At the DFT (PBE) level, FeMnPdNi (space group Pmmm) shows a total magnetic moment per atom of 1.9 μB per atom.
At the DFT (PBE) level, hexagonal Be2ClN2Y (space group P-6m2, #187) (-0.8% biaxial strain in the (0001) plane) shows a strain energy of 1.840 meV atom⁻¹ and an average in-plane stress (tensile positive) of -2.767 GPa.
At the GW (G0W0@PBE) level, wurtzite ZnSe (space group P63mc) (+1.5% biaxial strain in the (0001) plane) shows a calculated min. direct gap of 2.335 eV. In experiments on unstrained ZnSe (wurtzite, P63mc), the band gap is 2.8 eV (300 K, direct).
At the rVV10 level, hexagonal B3N2Sb (space group P6_3/mmc, #194) shows a calculated energy gap of 0.0 eV.